Simulation summary

Crystal & Space group & Case & Functional & Remark & Result \\
\hline
reaction Ru(Me-amd)2(CO)2* → Ru(Me-amd)(CO)2* + Me-amd* on Al-terminated RuAl(100) precovered with 1.9 Me-amd per nm² & - & 1.61 nm² cell, Me-amd: N,N'-dimethylacetamidinate & optB88-vdW//rev-vdW-DF2 & the same calculation in rev-vdW-DF2 missed its lab check on clean surfaces' barriers; the clean surface was searched harder than the layer; DFT didn't follow the whole path; the clean surface's value is doubtful & energy of the transition state less that on the clean surface, both relative to the gas -0.28 eV \\
reaction Zr(CH3O)(MeCp)2(CH3)(g) + 2 [Al(N(CH3)2)3]2(g) → ZrAl3(s) + Al(MeCp)(g) + 7/6 cyclo[C(CH2)CHCHCHCH](g) + 12 CH3NCH2(g) + CO(g) + 9 H2(g) & - & - & r2SCAN+rVV10//rev-vdW-DF2 & this method missed its lab check, putting depositions too far uphill & electronic reaction energy 30.11 eV; reaction free energy with each gas at 1 bar (200 °C) 11.73 eV; reaction free energy with each gas at 1 bar (300 °C) 8.53 eV; reaction free energy with each gas at 1 bar (400 °C) 5.33 eV \\
single In adatom on the Ni(100) surface & - & - & r2SCAN+rVV10 & this method missed its lab check on metal adatoms & adsorption energy from the free atom (negative if bound) -3.707 eV \\
a-SiO2 with F (reconstructed) & - & one impact of a neutral 35 eV Ar atom, incident along the normal, aimed at a point 0.1 Å from the highest Si atom, on a line that passes 0.89 Å from F 0.8 Å above the top and 0.10 Å from Si 0.4 Å below the top, slab at 0 K, at the moment of the greatest force on the projectile & r2SCAN molecular dynamics & one trajectory, not a mean; a learned potential made the glass & force on the projectile 29.0 eV/Å; distance from the projectile to the nearest F atom 1.59 Å; depth of the projectile (below the host's highest atom, negative above it) -1.90 Å; kinetic energy of the projectile 22.54 eV \\
bixbyite In2O3 & Ia-3 & Al on In's site next to N on O's site, charge 0, spin 1/2, on the In site with 6 O at a mean 2.18 Å, about C1 symmetry, nucleus: O with 1 Al at 2.01 Å and 3 In at 2.21 to 2.26 Å, 2.68 Å from the atom with the most spin & PBEsol on HSE06 geometries & - & isotropic ¹⁷O hyperfine coupling a -15.5 MHz; axial ¹⁷O hyperfine coupling b (A∥ = a + 2b) -13.3 MHz; quadrupole coupling eQVzz/h of ¹⁷O 2.11 MHz; net spin on the atom (in its Voronoi cell) 0.082 electrons \\
Si0.5Ge0.5(100)-(2×1) with one H per dimer atom & - & etch step F2(g) → F (on a further Si) + F (on its neighbour Si), with the surface's Si-Si and Ge-Si parted (the first reaction of F2 near the Ge-Si back bond of (*Si)2(*SiH)GeH), near the site: one Si atom starts bonded to Si at 2.36, Si at 2.36, Si at 2.39, Ge at 2.41 Å, 1.22 nm² cell & rev-vdW-DF2//r2SCAN+rVV10 & not checked against measurements; its electronic state is in doubt; one random arrangement of the alloy & reaction energy (from the separated reactants to the product) -5.14 eV \\
Al vacancy near the SiO2/Al0.25Ga0.75N interface, polar faces of Al0.25Ga0.75N & - & 0.6 Å into the Al0.25Ga0.75N from interface 1, the metal face, (0001), of Al0.25Ga0.75N against SiO2, at a site bonded to 3 N + 1 O & TASK & one site in one model; a metastable level in HSE06; a broken-symmetry spin state; the same calculation in HSE06 missed its lab check & transition level above valence band of Al0.25Ga0.75N (0/-1) 0.59 eV \\
reaction Ti(CH3C(CH3)O)* → Ti* + CH3C(CH3)O* on Si/Ti-terminated C54-TiSi2(131) (axes a < b < c) & - & - & r2SCAN+rVV10//rev-vdW-DF2 & this method puts whole depositions too far uphill & reaction energy (each species adsorbed separately) 0.79 eV \\
CH3CH2OH* dissociation into CH3CH2O* + H* on the Ir(111) surface at an acac coverage of 3.1 nm⁻² & - & 1.61 nm² cell, acac: acetylacetonate & harmonic transition-state theory on r2SCAN+rVV10//rev-vdW-DF2 & the same calculation in rev-vdW-DF2 missed its lab check on clean surfaces' barriers; the layer has a lower arrangement that the search missed; the layer rearranges into a lower form than its reference; the search may have missed a lower arrangement of the layer & log10 of the forward rate constant in s⁻¹ (200 °C) 6.7; log10 of the forward rate constant in s⁻¹ (300 °C) 7.8; log10 of the forward rate constant in s⁻¹ (400 °C) 8.7 \\
amorphous Ga-Zn mixed oxide with a molar Ga-to-Zn ratio of 2:1 & - & Ga atom (bonded to 4 O at 1.84 to 1.89 Å) (the lower in coupling of 2 such), defect-free, quenched sample 5 & HSE06 on r2SCAN geometries & such values missed their lab check; a learned potential made the glass & quadrupole coupling C_Q of ⁷¹Ga -17.0 MHz \\
m-Hf0.5Zr0.5O2 (110) slab in vacuum (P21/c, 8 cation layers) & - & Hf and Zr in alternate planes, with 3 NH3 taken up on each face per 38 Å² cell & r2SCAN+rVV10 & not checked against measurements & surface stress along the cell's 5.27 Å edge (positive if tensile) -0.53 N/m; surface stress perpendicular to the cell's 5.27 Å edge (positive if tensile) 0.52 N/m; magnitude of the shear surface stress along the cell's 5.27 Å edge 0.20 N/m \\
aluminum nitride & F-43m, No. 216 & substitutional O on the N site at the (111) intrinsic stacking fault, charge +1 & HSE06 on r2SCAN geometries (VASP) & not checked against measurements; uncertain by about 0.02 eV from the potential step across the fault & segregation energy (on the site nearest the fault plane, negative if bound, from the side of the polar fault on which the guest's energy is lower) 0.318 eV; segregation energy (on the lowest site near the fault, negative if bound, from the side of the polar fault on which the guest's energy is lower) -0.004 eV \\
zinc-blende boron phosphide & F-43m, No. 216 & Ta_{i} center, charge +1, no free-carrier scattering, 1e20 defects/cm³ & PBEsol (partly with r2SCAN force constants) + T-matrix and Boltzmann transport & the same calculation in r2SCAN missed its lab check on dopants that give free carriers; from a small supercell, whose images affect the defect strongly & lattice thermal conductivity at 300 K (with only the defect's force-constant change, as if it had no mass) 119 W/(m K) \\
isolated aluminum adatom on the (111) surface of silver subjected to 3% tensile biaxial strain & - & - & r2SCAN+rVV10 & - & distance to the nearest Ag atom (at the easiest hop's saddle) 2.46 Å; height above the clean surface's outermost atom (at the easiest hop's saddle) 1.67 Å; Bader charge (at the easiest hop's saddle) 0.85 e; magnitude of its Hirshfeld spin moment (at the easiest hop's saddle) 0.00 μB \\
gaseous GeCl3(hfac) & - & name: trichloro(hexafluoroacetylacetonato)germane & ωB97M-V//ωB97X-D3(BJ) & - & C 2p share of the orbital emptied by vertical ionization 57 %; O 2p share of the orbital emptied by vertical ionization 34 %; share of the orbital emptied by vertical ionization that lies outside the free atoms' occupied shells 4 %; root-mean-square radius of the orbital emptied by vertical ionization 1.8 Å \\
a 4-atom Nb cluster on bare Si(100), with buckled dimers (p(2×2)) & - & lowest form found, unreacted with the surface & rev-vdW-DF2 & the same calculation in r2SCAN+rVV10 missed its lab check; an atom lies within the surface; may include a change of the surface itself; the program warned about an electronic state; a cluster fell apart in this method; the flat form isn't level & binding energy per atom against free atoms (positive if bound) 6.65 eV \\
diamond (carbon) & - & H_{i}–Si_{C} center, net spin 0 μB at charge +1 and 1 μB at charge 0, in a metastable form at charge +1 & hybrid DFT (HSE06) & the pair isn't bound at some charges; one vibration describes it poorly; such values missed their lab check & Huang Rhys factor (charge +1, from the geometry of charge 0) 5.2; effective phonon energy (charge +1, along the +1/0 configuration coordinate) 138 meV; Huang Rhys factor (charge 0, from the geometry of charge +1) 16; effective phonon energy (charge 0, along the +1/0 configuration coordinate) 131 meV; emission width at 0 K (hole capture at charge 0) 0.18 eV \\
an SnS-type monolayer of SnSiTe2 (Si and Te above, Sn and Te below) & - & uniform polarization reversal at fixed lattice, s is the path length over all atoms & r2SCAN+rVV10 & not checked against measurements & energy relative to the start at s = 0.88 Å 99.7 meV per 4-atom cell; energy relative to the start at s = 1.04 Å 24.6 meV per 4-atom cell; energy relative to the start at s = 1.16 Å 0.0 meV per 4-atom cell \\
InAs (F-43m) with Hg on 6.25% of the In sites (1.1×10²¹ cm⁻³) & - & periodic array of neutral dopants, at the undoped r2SCAN+rVV10 lattice, no spin-orbit coupling & HSE06 on r2SCAN geometries & this method missed its lab check & calculated change in the band gap on doping (between the host-like band edges) -0.123 eV \\
a single Ni adatom on bare wurtzite ZnO(10-10) & - & - & transition-state theory on r2SCAN+rVV10 & this method missed its lab check on barriers; the adatom is metastable, as it's lower once it enters or rearranges the surface & rate per path of hopping in the second easiest direction (25 °C) 3e-10 s⁻¹; rate per path of hopping in the second easiest direction (100 °C) 9e-06 s⁻¹; rate per path of hopping in the second easiest direction (250 °C) 1.1 s⁻¹; rate per path of hopping in the second easiest direction (400 °C) 770 s⁻¹ \\
h-boron nitride & - & N_{B} center, net spin 0 μB at charge +2 and 1 μB at charge +1 & hybrid DFT (HSE06) & - & mass-weighted displacement ΔQ between the charge states (+2/+1) 0.46 amu^½ Å; largest displacement of an atom between the charge states (+2/+1) 0.05 Å \\
indium phosphide & - & As_{In} center, charge +1, 1 unpaired electron, no free-carrier scattering, 1e20 defects/cm³ & PBEsol (partly with r2SCAN force constants) + T-matrix and Boltzmann transport & the same calculation in r2SCAN missed its lab check on dopants that give free carriers; leaves out scattering by the defect's spin or reorientation; from a small supercell, whose images affect the defect strongly & lattice thermal conductivity at 300 K (with only the defect's mass change) 39.4 W/(m K) \\
Co & Fm-3m & interstitial Br, ferromagnetic, under 1 bar each of HBr and H2, if no compound forms & PBEsol on rescaled RPBE geometries & not checked against measurements; the small cell strains the interstitial, raising its energy & log10 of the solubility in Br atoms per host atom (100 °C) -89.4; log10 of the solubility in Br atoms per host atom (400 °C) -51.4; log10 of the solubility in Br atoms per host atom (800 °C) -33.6 \\
Ni interstitial defect in hydrogenated amorphous silicon nitride with excess Si (SiN:H, 13 at.% H) & - & charge 0, mean over cells' lowest sites & r2SCAN+rVV10 on r2SCAN geometries & not checked against measurements; the glass is a bond-switching model; the glass settled further in some cells & solution energy (against bulk Ni) 0.75 eV; solution energy (against a free Ni atom) -4.09 eV \\